Calculated properties

According to rev-vdW-DF2, Zn_Al in NiAl(110) (top surface layer, Al/Ni-terminated) has a Zn height above the topmost atoms of the clean surface of 0.03 angstrom, an off-centre displacement of the zinc atom of 0.03 angstrom, a d_min(Zn–Ni) of 2.54 angstrom, a d_min(Zn–Al) of 2.87 angstrom, a q_Bader(Zn) of 0.13 e and a maximum atomic displacement d_max in the host of 0.04 angstrom.